Calculated properties

We ran r2SCAN on Ru-site Zr in amorphous Ru50Ti50 (site-averaged) (remark: not checked against measurements; a learned potential made the glass; only 1 site gave a value; sites were chosen for an easy hop of the host's atom) and found that its migration barrier into a neighboring Ru vacancy is 0.27 eV.
We ran RPBE on r2SCAN geometries on Ru-site Sn in amorphous Ru72B28 (site-averaged) (remark: not checked against measurements; a learned potential made the glass; only 1 site gave a value; sites were chosen for an easy hop of the host's atom) and found that its migration barrier into a neighboring Ru vacancy is 0.46 eV.